## melt-quenched amorphous InGaZnO4 (quench rate 270 K/ps), O atom (bonded to 2 Ga and 1 Zn; 2.58 Å from the defect) at an O vacancy (charge +2; the missing O was bonded to 2 In, 1 Ga and 1 Zn; nearest metals In at 2.3 Å, Zn at 2.5 Å, In at 3.0 Å, Ga at 3.3 Å and Ga at 3.4 Å)
r2SCAN meta-GGA results
remark: not checked against measurements; a learned potential made the glass; includes a lasting rearrangement of the glass; without the cell's charged background, about 0.2 eV higher per unit of positive charge; with the core hole its sign may differ
initial-state O 1s core-level shift (CLS) from the mean O binding energy in the defect-free film: 0.21 eV
ΔE_B(O 1s, initial state) with respect to the same site in the defect-free cell: 0.15 eV